Calculated properties

Calculations on rucklidgeite (PbBi2Te4) with r2SCAN yield a clamped-ion dielectric permittivity ε(∞) of 24.90.
Calculations on 2H-BaNiO3 with r2SCAN (remark: without LO-TO splitting) yield a maximum zone-center phonon frequency (no LO-TO splitting) of 648 1/cm.
Calculations on Zr2MoPd (space group P4/mmm) with linear response in PBEsol yield an electron-phonon coupling parameter λel-ph of 0.42.
Calculations on Ca2TiSnO6 (space group P21/c) with HSE06 yield a calculated direct band gap of 4.11 eV.
Calculations on BaW2P2 (space group Amm2) with PBE yield an E_form of -0.56 eV per atom.
Calculations on Sb3O3(BO3) (space group P63/m) with r2SCAN yield a volume per atom of 19.7 A^3/atom.
Calculations on InTiNbN4 (space group Ima2) with HSE06 yield a calculated direct band gap of 2.28 eV.
Calculations on NaCdP (space group P63mc) with r²SCAN+rVV10 yield a crystallographic density Dx of 4.57 g/cc and an energy of cohesion of 2.42 eV per atom.